DFT results

formula; system; theory; remark; work function after adsorption [eV]
bare TiN(100); intact adsorbed CF3, coverage 0.86 per nm²; r2SCAN on r2SCAN+rVV10 geometries; -; 3.58
bare Cu(100); intact adsorbed HfCp(NMe2)3, coverage 0.99 per nm²; r2SCAN on r2SCAN+rVV10 geometries; -; 2.91
clean Ir(111); adsorbed product of the step MoCl4* → MoCl3* + Cl* (earlier: MoCl5 dissociates at its bond to Cl), coverage 0.98 per nm²; r2SCAN on r2SCAN+rVV10 geometries; the product may have lower forms; 5.76
clean Pt(111); intact adsorbed HfCl4, coverage 0.94 per nm²; r2SCAN on r2SCAN+rVV10 geometries; -; 5.86